First-principles data

Formula	Symmetry	Case	Theory	Remark	Result
quaternary Heusler TiFeCoSn(110) surface	-	6.3 Å film	DFT-r2SCAN	doubtful	⟨dNN⟩ 2.590 angstrom; slab thickness between the outermost nuclei 4.679 angstrom; shortest nearest-neighbor distance 2.516 angstrom
tetragonal WCo3Al2	P4/mmm	-	DFT-r2SCAN	-	ΔEf -0.30 eV per atom
trigonal Ge3Si2C	P3m1	neutral point defect v_C, 24-atom cell	HSEsol	-	density of states N(E) averaged over approximately EF ± 0.4 eV 0.136 states/eV per atom
orthorhombic Hg3STe2(010) surface	Cmc2_1	7.7 Å film	PET-OMAD-S (machine-learned potential)	-	surface energy 0.14 J/m²
tetragonal TiMnGa4	P4/mmm	point defect Nb_Ti, 1 in 4	DFT-PBEsol	-	density of states N(E) averaged over approximately EF ± 0.4 eV 0.310 states/eV per atom
rhombohedral V4W	R-3m	-	DFT-r2SCAN	-	lattice parameter along the a axis 4.276 angstrom; lattice parameter c 13.05 angstrom; density ρ 9.341 g/cm3; ⟨dNN⟩ 2.583 angstrom; shortest nearest-neighbor distance 2.583 angstrom
Zn3S2Se	P63mc	Te substituting for S (site 1 of 2), 1 in 16	DFT-r2SCAN	-	lattice parameter along the a axis 3.892 angstrom; lattice parameter c 19.18 angstrom; ⟨d⟩ from the doped site to its 4 NNs 2.560 angstrom; per-atom volume change ΔV/V0 1.687 %
stannite CZGeSe	-	point defect Nb_Cu, 1 in 8	PET-MAD-S 1.6 (machine-learned potential)	-	substitution energy 1.40 eV
monoclinic SnBiSe3(010) surface	P2_1/m	4.0 Å film	DFT-HSE06	-	EA 4.53 eV
orthorhombic gadolinium manganite(001) surface	-	10.6 Å film	DFT-PBEsol	not the ground state	surface energy 1.16 J/m²
Ca3TaN3	Cmcm	(001) surface, 10.2 Å film	HISS	-	ionization potential (IP) 3.43 eV
orthorhombic CaAuInGa(110) surface	Cmc2_1	8.3 Å film	DFT-r2SCAN	-	⟨dNN⟩ 2.762 angstrom; slab thickness between the outermost nuclei 7.397 angstrom; shortest nearest-neighbor distance 2.644 angstrom